Calculated properties

formula, symmetry, case, theory, remark, result
Ti3AlC, R-3m, "Nb substituting for Al, 1 in 7", hybrid DFT (HSE06), -, density of electronic states g(E) within roughly 0.4 eV on either side of the Fermi level 0.419 states/eV per atom
AgFeI4, I-4, -, mBEEF, not the ground state, largest local spin magnetic moment μ_spin 3.724 μ_B
Mg2GaGe(0 1 0) slab, P21/m, 4.0 Å film, r2SCAN+SOC, -, E_vac − E_CBM 3.87 eV
CaSnBr4, C2/m, "neutral O in an interstitial position (O_i), 36-atom cell, from the pure elements", MACE-MPA-0 (machine-learned potential), doubtful: it includes the strain energy of another functional's geometry, E_form -0.11 eV